Simulation summary

compound & case & functional & remark & result & expt. \\
\hline
Sn in place of Ga at the interface of Al(001) on GaAs(001), ending in As & 1.56×10¹⁴ per cm² & HSE & an idealized interface; the same calculation in r2SCAN failed its lab check on Si and Ge & electron SBH 0.15 eV; p-type Schottky barrier height 1.20 eV & - \\
amorphous MgO on 3C-SiC & - & r2SCAN with hybrid band edges & a learned potential made the glass; this method failed its lab check & conduction band offset ΔE_c (positive if lower in 3C-SiC) 2.566 eV; valence band offset ΔE_v (positive if lower in MgO) 0.873 eV & the interface of MgO with SiC (4H): conduction band offset 0.92 eV (in size, 8 degree miscut substrate, photoemission), valence band offset 3.65 eV (in size, 8 degree miscut substrate, photoemission) \\
Cu(111)/LiGaO₂(010) (β-NaFeO2 type) interface & - & r2SCAN+rVV10 with HSE06 band edges & - & electron Schottky barrier 1.73 eV & - \\
P6/mmm ThNi2(10-10) on Pm-3m Ca3SnO(110) & - & r2SCAN+rVV10 with HSE06 band edges & this method failed a lab check: a barrier's change between two metals on one substrate & electron Schottky barrier 0.29 eV; hole Schottky barrier -0.05 eV & - \\
Cmcm ZrSi(010) on P41212 SiO2(001) & - & r2SCAN+rVV10 with HSE06 band edges & this method failed a lab check: a barrier's change between two metals on one substrate & electron Schottky barrier 3.19 eV; hole Schottky barrier 4.37 eV & - \\
Co(0001)/Sn-terminated SrSnO₃(010) (orthorhombic perovskite type) interface & - & r2SCAN+rVV10 with HSE06 band edges & - & electron Schottky barrier 1.17 eV & - \\
PbFCl-type NdSF(001) contacted by cubic TiN(100) & - & r2SCAN+rVV10 with HSE06 band edges & this method failed a lab check: a barrier's change between two metals on one substrate; 4f levels left out & electron Schottky barrier -0.42 eV; hole Schottky barrier 2.47 eV & - \\
trigonal La₂O₂S(0001) contacted by cubic NiAl(111) & - & r2SCAN+rVV10 with HSE06 band edges & this method failed a lab check: a barrier's change between two metals on one substrate & electron Schottky barrier 0.49 eV; hole Schottky barrier 3.60 eV & - \\
NbB on H-terminated diamond(111) & - & r2SCAN with HSE06 band edges & this method failed its lab check & electron Schottky barrier 3.92 eV; hole Schottky barrier 1.38 eV & - \\
P42/mnm RuO2(110) on Pnma Na2S5(110) & - & r2SCAN+rVV10 with HSE06 band edges & this method failed a lab check: a barrier's change between two metals on one substrate & electron Schottky barrier 1.94 eV; hole Schottky barrier 0.84 eV & - \\
I4/mcm CoSn2(110) on F-43m BAs(110) & - & r2SCAN+rVV10 with HSE06 band edges & this method failed a lab check: a barrier's change between two metals on one substrate & electron Schottky barrier 1.44 eV; hole Schottky barrier 0.31 eV & - \\
a-SiO₀.₄₄N₁.₀₄/GaP & - & r2SCAN with hybrid band edges & a learned potential made the glass; this method failed its lab check & conduction band offset ΔE_c (positive if lower in GaP) 2.337 eV; valence band offset ΔE_v (positive if lower in SiO0.44N1.04) 1.214 eV & - \\
Pm-3m PdCu3(100) on P-3m1 HfS2(0001) & - & r2SCAN+rVV10 with HSE06 band edges & this method failed a lab check: a barrier's change between two metals on one substrate & electron Schottky barrier 0.27 eV; hole Schottky barrier 1.58 eV & - \\
a-Zr₀.₆Ti₀.₄O₂/GaN & - & r2SCAN with hybrid band edges & a learned potential made the glass; this method failed a lab check: barrier for electrons & conduction band offset ΔE_c (positive if lower in GaN) 0.806 eV & - \\
YPt2 on 4H-SiC(000-1) & - & r2SCAN with HSE06 band edges & this method failed its lab check & electron Schottky barrier 1.17 eV; hole Schottky barrier 1.97 eV & - \\
orthorhombic Sr₂Nb₂O₇(010) contacted by cubic RuAl(100) & - & r2SCAN+rVV10 with HSE06 band edges & this method failed a lab check: a barrier's change between two metals on one substrate & electron Schottky barrier -0.07 eV; hole Schottky barrier 4.12 eV & - \\